Simulation summary

With r²SCAN, we obtain for a Zn atom (with a share of the trapped electrons; neighbours O at 1.99, 2.01 and 2.13 Å; nearest metal Zn at 2.48 Å; 1.72 Å from the defect) at an O vacancy holding one H (charge -1; as H on metal; the missing O was bonded to 4 Zn; nearest metals Zn at 1.6 Å, Zn at 1.7 Å, Zn at 1.7 Å, Zn at 2.2 Å and Zn at 3.5 Å) in non-crystalline Ga-Zn oxide of metal composition Ga:Zn = 1:5 (remark: not checked against measurements; a learned potential made the glass; metals trap two of the electrons, and in HSE06 such forms are almost never as stable as charge +1; without the cell's charged background, about 0.2 eV higher per unit of positive charge; with the core hole its sign may differ) an initial-state Zn 1s binding-energy shift (relative to its element's mean in the defect-free film) of 0.88 eV and an initial-state Zn 1s binding-energy shift (relative to the same atom without the defect) of 0.62 eV.